## single W adatom on one layer of pseudomorphic Zn on Cu(111)
r2SCAN+rVV10 results
remark: this method missed its lab check on metal adatoms; functionals disagree on its spin; the added element's arrangement is assumed; one such structure, met by chance
E_ads relative to the isolated atom, incorporated or surface-restructured configuration: -3.531 eV